Calculated properties

crystal, case, theory, remark, result
Si-O acid hydrolysis step in wet etching of Sn silicate with aqueous H3O⁺ (cluster model SiF3-OSn(OH)3), "3 further explicit waters, etchant at 1 mol/L, associative path", PBE0-D3(BJ)/SMD//B3LYP-D4, "this method missed its lab check; a structure keeps a stray imaginary mode; the metal has fewer neighbors than in many solids, so may react far more easily than its film; the metal may hold too few waters; forms with a further bridge, which can be much lower, were left out", Gibbs free energy barrier at 25 °C (largest rise from the reactants or any preceding minimum) 40.3 kJ/mol; log10 of the reaction rate per bond in 1/s from the Eyring equation at 25 °C with 1 M etchant 5.7
oxidation of the Ge–Si bond in Ge(SiH3)2(OH)-SiH3 (a cluster model of SiGe) by aqueous H2O2 in the presence of NH3, "3 further explicit waters, etchant at 1 mol/L, its parts already together, an alternative to the lowest path found, multistep oxidation", ωB97M-V/SMD//B3LYP-D4, this method missed its lab check; the vibrations don't confirm a saddle; ωB97M-V's barriers for Ge and SiGe are far above those from measured etch rates, Gibbs free energy barrier at 25 °C (largest rise from the reactants or any preceding minimum) 60.2 kJ/mol
aqueous Si-O scission with HF2⁻ as the etching species (Si(OH)3-OSi(OSiH3)3 cluster for SiO2), "3 further explicit waters, etchant at 1 mol/L, an alternative to the lowest path found, associative path", ωB97M-V/C-PCM//B3LYP-D4, this method missed its lab check, Gibbs free energy barrier at 25 °C (largest rise from the reactants or any preceding minimum) 60.2 kJ/mol
the aqueous oxidation of the Si-C bond of Si(OH)F2-CH3 (a cluster model of a low-k organosilicate) by H2SO5, "3 further explicit waters, etchant at 1 mol/L, its parts already together, multistep oxidation", PBE0-D3(BJ)/SMD//B3LYP-D4, "this method missed its lab check; B3LYP-D4 and ωB97M-V disagree, so the saddle may be misplaced", "Gibbs free energy barrier at 25 °C (largest rise from the reactants or any preceding minimum) 123.2 kJ/mol; log₁₀(k_TST/s⁻¹) per bond (25 °C, [preassociated etchant] = 1 M) -8.8"
aqueous Ge-O scission with HF as the etching species (Ge(OH)3-OSiH3 cluster for SiGe oxide), "4 further explicit waters, etchant at 1 mol/L, an alternative to the lowest path found, associative path", ωB97M-V/C-PCM//B3LYP-D4, this method missed its lab check, Gibbs free energy barrier at 25 °C (largest rise from the reactants or any preceding minimum) 51.0 kJ/mol
"HF/HCl etching of the Si–O bond of Si(OH)2–O in the cyclic cluster Si(OH)2O(SiH2O)2 modelling strained SiO2, in aqueous solution", "3 further explicit waters, etchant at 1 mol/L, its parts already together, an alternative to the lowest path found, associative path", ωB97M-V/C-PCM//B3LYP-D4, this method missed its lab check, Gibbs free energy barrier at 25 °C (largest rise from the reactants or any preceding minimum) 69.4 kJ/mol
Si etch reaction in which HF(aq) and H3O⁺(aq) cleave the Si-Si bond of the model cluster SiH2(OH)-SiH3, "3 further explicit waters, etchant at 1 mol/L, its parts already together, associative path", PBE0-D3(BJ)/SMD//B3LYP-D4, this method missed its lab check, "Gibbs free energy barrier at 25 °C (largest rise from the reactants or any preceding minimum) 106.1 kJ/mol; log₁₀(k_TST/s⁻¹) per bond (25 °C, [preassociated etchant] = 1 M) -5.8"
aqueous In-P scission with OH⁻ as the etching species (In(OH)2(H2O)-PH2 cluster for InP), "no further explicit waters, etchant at 1 mol/L, hydrolysis", r2SCAN-D4/SMD//B3LYP-D4, "this method missed its lab check; the metal has fewer neighbors than in many solids, so may react far more easily than its film; the metal may hold too few waters; with so few waters the barrier may be far off; ωB97M-V's barriers on metals are below measured ones", Gibbs free energy barrier at 25 °C (largest rise from the reactants or any preceding minimum) 100.0 kJ/mol; log10 of the reaction rate per bond in 1/s from the Eyring equation at 25 °C with 1 M etchant -4.7
aqueous-phase Sc–N bond scission by HF + H3O⁺ in the ScN model cluster ScCl2(H2O)-NHSc(OH)2(H2O), "3 further explicit waters, etchant at 1 mol/L, its parts already together, a path on which the metal first binds the new group", ωB97M-V/SMD//B3LYP-D4, "this method missed its lab check; a structure keeps a stray imaginary mode; rough, as its top isn't a saddle; the metal has fewer neighbors than in many solids, so may react far more easily than its film; the metal may hold too few waters; ωB97M-V's barriers on metals are below measured ones; forms with a further bridge, which can be much lower, were left out", "Gibbs free energy barrier at 25 °C (largest rise from the reactants or any preceding minimum) 69.5 kJ/mol; log₁₀(k_TST/s⁻¹) per bond (25 °C, [preassociated etchant] = 1 M) 0.6"
the aqueous cleavage of the Al-N bond of AlF2(H2O)-NHAl(OH)2(H2O) (a cluster model of AlN) by HF2⁻, "3 further explicit waters, etchant at 1 mol/L, a path on which the metal first binds the new group", LC-ωPBE-D3(BJ)/SMD//B3LYP-D4, "this method missed its lab check; the metal has fewer neighbors than in many solids, so may react far more easily than its film; the metal may hold too few waters; ωB97M-V's barriers on metals are below measured ones; forms with a further bridge, which can be much lower, were left out", Gibbs free energy barrier at 25 °C (largest rise from the reactants or any preceding minimum) 37.6 kJ/mol; log10 of the reaction rate per bond in 1/s from the Eyring equation at 25 °C with 1 M etchant 6.2
Si-O bond breaking by HF(aq) in SiO2 modeled as a Si(OH)2F-OSiH3 cluster, "4 further explicit waters, etchant at 1 mol/L, associative path", ωB97M-V/C-PCM//B3LYP-D4, this method missed its lab check, Gibbs free energy barrier at 25 °C (largest rise from the reactants or any preceding minimum) 49.6 kJ/mol; log10 of the reaction rate per bond in 1/s from the Eyring equation at 25 °C with 1 M etchant 4.1
the aqueous cleavage of the Si-O bond of Si(OH)3-OH by acid hydrolysis with H3O⁺, "6 further explicit waters, etchant at 1 mol/L, associative path", ωB97M-V/C-PCM//B3LYP-D4, "this method missed its lab check; probably too high, as the hydronium must stay beside the bond", Gibbs free energy barrier at 25 °C (largest rise from the reactants or any preceding minimum) 62.9 kJ/mol; log10 of the reaction rate per bond in 1/s from the Eyring equation at 25 °C with 1 M etchant 1.8
"the aqueous cleavage of the Si-C bond of SiF3-CH2NH2 (a cluster model of a low-k film, as made or after a plasma) by OH⁻", "3 further explicit waters, etchant at 1 mol/L, an alternative to the lowest path found, associative path", ωB97M-V/SMD//B3LYP-D4, this method missed its lab check, Gibbs free energy barrier at 25 °C (largest rise from the reactants or any preceding minimum) 130.0 kJ/mol
Si–Si bond cleavage by aqueous NH2O⁻ at the (111)-like SiF-Si corner site of the H-terminated Si10 cage cluster, "3 further explicit waters, etchant at 1 mol/L, an alternative to the lowest path found, associative path", ωB97M-V/SMD//B3LYP-D4, "this method missed its lab check; rough, as a constrained structure stands in for a saddle", Gibbs free energy barrier at 25 °C (largest rise from the reactants or any preceding minimum) 52.0 kJ/mol
Si–N bond rupture upon HF attack on the silicon nitride model compound Si(OH)3-NHSiH3 in aqueous media, "6 further explicit waters, etchant at 1 mol/L, associative path", PBE0-D3(BJ)/SMD//B3LYP-D4, this method missed its lab check; ωB97M-V's Si-N barriers are far below those from measured etch rates, Gibbs free energy barrier at 25 °C (largest rise from the reactants or any preceding minimum) 52.8 kJ/mol; log10 of the reaction rate per bond in 1/s from the Eyring equation at 25 °C with 1 M etchant 3.5
F⁻ attack on the germanium model cluster GeH2(GeH3)-GeH3 with Ge–Ge bond rupture in aqueous solution, "1 further explicit water, etchant at 1 mol/L, an alternative to the lowest path found, direct path with no adduct", ωB97M-V/C-PCM//B3LYP-D4, "this method missed its lab check; rough, as a constrained structure stands in for a saddle; with so few waters the barrier may be far off; ωB97M-V's barriers for Ge and SiGe are far above those from measured etch rates", Gibbs free energy barrier at 25 °C (largest rise from the reactants or any preceding minimum) 113.2 kJ/mol
"Mo-N scission by HCl at an oxidized Mo nitride surface (aqueous, cluster model MoO2(OH)-NHMoO2OH)", "3 further explicit waters, etchant at 1 mol/L, its parts already together, a path on which the metal first binds the new group", ωB97M-V/C-PCM//B3LYP-D4, "this method missed its lab check; the metal has fewer neighbors than in many solids, so may react far more easily than its film; the metal may hold too few waters; ωB97M-V's barriers on metals are below measured ones; forms with a further bridge, which can be much lower, were left out", "Gibbs free energy barrier at 25 °C (largest rise from the reactants or any preceding minimum) 34.7 kJ/mol; log₁₀(k_TST/s⁻¹) per bond (25 °C, [preassociated etchant] = 1 M) 6.7"
aqueous-phase reaction of HF2⁻ with SiH2(SiH3)-SiH3 (Si cluster model) that breaks the Si-Si bond, "no further explicit waters, etchant at 1 mol/L, an alternative to the lowest path found, direct path with no adduct", PBE0-D3(BJ)/SMD//B3LYP-D4, this method missed its lab check; with so few waters the barrier may be far off, Gibbs free energy barrier at 25 °C (largest rise from the reactants or any preceding minimum) 83.4 kJ/mol
aqueous-phase In–O bond scission by HF + H3O⁺ in the In2O3 model cluster InF2(H2O)-OIn(OH)2(H2O), "3 further explicit waters, etchant at 1 mol/L, its parts already together, an alternative to the lowest path found, a path on which the metal first binds the new group", PBE0-D3(BJ)/SMD//B3LYP-D4, "this method missed its lab check; the metal has fewer neighbors than in many solids, so may react far more easily than its film; the metal may hold too few waters; ωB97M-V's barriers on metals are below measured ones; forms with a further bridge, which can be much lower, were left out", Gibbs free energy barrier at 25 °C (largest rise from the reactants or any preceding minimum) 46.4 kJ/mol
aqueous Si-N bond-breaking etch reaction between two HF molecules and the Si(NH2)2(OH)-N(SiH3)2 cluster model of SiN_x, "3 further explicit waters, etchant at 1 mol/L, its parts already together, an alternative to the lowest path found, associative path", ωB97M-V/SMD//B3LYP-D4, this method missed its lab check; the vibrations don't confirm a saddle; ωB97M-V's Si-N barriers are far below those from measured etch rates, Gibbs free energy barrier at 25 °C (largest rise from the reactants or any preceding minimum) 87.7 kJ/mol
Si-O bond breaking by H3PO4(aq) in SiO2 modeled as a Si(OSiH3)F2-OSiH3 cluster, "2 further explicit waters, etchant at 1 mol/L, associative path", PBE0-D3(BJ)/SMD//B3LYP-D4, this method missed its lab check, Gibbs free energy barrier at 25 °C (largest rise from the reactants or any preceding minimum) 63.3 kJ/mol; log10 of the reaction rate per bond in 1/s from the Eyring equation at 25 °C with 1 M etchant 1.7
the aqueous cleavage of the Si-N bond of Si(NH2)(OH)2-NHSiH3 (a cluster model of silicon nitride) by H2F3⁻, "3 further explicit waters, etchant at 1 mol/L, associative path", ωB97M-V/SMD//B3LYP-D4, "this method missed its lab check; probably overstates the barrier, as another protonated group would leave first; ωB97M-V's Si-N barriers are far below those from measured etch rates", Gibbs free energy barrier at 25 °C (largest rise from the reactants or any preceding minimum) 40.7 kJ/mol; log10 of the reaction rate per bond in 1/s from the Eyring equation at 25 °C with 1 M etchant 5.7
the aqueous cleavage of the Si-N bond of SiF3-N(SiH3)2 (a cluster model of silicon nitride) by OH⁻, "no further explicit waters, etchant at 1 mol/L, associative path", r2SCAN-D4/SMD//B3LYP-D4, this method missed its lab check; with so few waters the barrier may be far off; ωB97M-V's Si-N barriers are far below those from measured etch rates, Gibbs free energy barrier at 25 °C (largest rise from the reactants or any preceding minimum) 86.9 kJ/mol; log10 of the reaction rate per bond in 1/s from the Eyring equation at 25 °C with 1 M etchant -2.4
aqueous-phase Ge–Si bond scission by HF + H3O⁺ in the SiGe model cluster GeH(SiH3)(OH)-SiH3, "3 further explicit waters, etchant at 1 mol/L, its parts already together, direct path with no adduct", LC-ωPBE-D3(BJ)/SMD//B3LYP-D4, this method missed its lab check; ωB97M-V's barriers for Ge and SiGe are far above those from measured etch rates, "Gibbs free energy barrier at 25 °C (largest rise from the reactants or any preceding minimum) 164.2 kJ/mol; log₁₀(k_TST/s⁻¹) per bond (25 °C, [preassociated etchant] = 1 M) -16.0"